Compound; Space group; System; Theory; Remark; Result
BeMgO4Zn2; I-42m; -; r2SCAN; -; "Be–O nearest-neighbor distance 1.67 Å; Zn–O nearest-neighbor distance 1.96 Å; Mg–O nearest-neighbor distance 1.98 Å"
AuBa2InO4; P4/mmm; electrons as charge carriers; r²SCAN with spin–orbit coupling; -; "S (300 K, doping 1e+18 cm⁻³) -566 μV/K; S (300 K, doping 1e+19 cm⁻³) -369 μV/K; S (300 K, doping 1e+20 cm⁻³) -184 μV/K; S (300 K, doping 1e+21 cm⁻³) -53 μV/K"
La4O8Si; Pnma; -; r2SCAN; -; "vibrational free energy F_vib at T = 50 K 61 meV per atom; vibrational free energy F_vib at T = 100 K 59 meV per atom; vibrational free energy F_vib at T = 200 K 48 meV per atom; vibrational free energy F_vib at T = 298 K 28 meV per atom; vibrational free energy F_vib at T = 600 K -68 meV per atom; vibrational free energy F_vib at T = 1000 K -251 meV per atom"
F6NaRb2V; R-3m; -; r²SCAN+U; -; "slope of ω(P) for the highest-energy phonon 9.1 cm-1/GPa; mode Grüneisen parameter γ of the highest optical phonon 0.82; minimum Grüneisen coefficient of vibrational modes with wavenumbers of at least 50 cm-1 0.52; bulk modulus (K) 48 GPa"
A15 V3Au; Pm-3n; at 600 K; r2SCAN; -; "median phonon mean free path for heat conduction 26 nm; median speed of heat-carrying phonons 2.1 km s⁻¹; median phonon scattering time for heat-carrying modes 12 ps"
rock-salt YSb; Fm-3m; holes; r²SCAN with spin–orbit coupling; The undoped crystal's own electrons and holes change the coefficient by 10 μV/K or more up to 10²¹ per cm³ at 300 K, up to 10²¹ at 600 K and up to 10²¹ at 900 K, and the second set's often at heavier doping and lower temperature too. Those values, of which some even have their sign reversed, hang on the overlap, and on giving electrons and holes the same relaxation time. r2SCAN can close a real gap. HSE06 gives these bands no gap; "S (300 K, doping 1e+18 cm⁻³) -8 μV/K; S (300 K, doping 1e+19 cm⁻³) -8 μV/K; S (300 K, doping 1e+20 cm⁻³) -8 μV/K; S (300 K, doping 1e+21 cm⁻³) 5 μV/K"
O12S3TiZn; R3c; -; r2SCAN; -; "vibrational free energy F_vib at T = 50 K 94 meV per atom; vibrational free energy F_vib at T = 100 K 93 meV per atom; vibrational free energy F_vib at T = 200 K 84 meV per atom; vibrational free energy F_vib at T = 298 K 69 meV per atom; vibrational free energy F_vib at T = 600 K -8 meV per atom; vibrational free energy F_vib at T = 1000 K -160 meV per atom"
BiF3N2; P2_1/m; electrons as charge carriers; r²SCAN with spin–orbit coupling; -; "S (900 K, doping 1e+18 cm⁻³) -774 μV/K; S (900 K, doping 1e+19 cm⁻³) -576 μV/K; S (900 K, doping 1e+20 cm⁻³) -377 μV/K; S (900 K, doping 1e+21 cm⁻³) -177 μV/K"